DFT results

| Formula | Space group | System | Method | IP [eV] |
|---|---|---|---|---|
| monoclinic Ga2I3(100) slab | #14 | 12.8-Å-thick slab | DFT-PBEsol | 5.62 |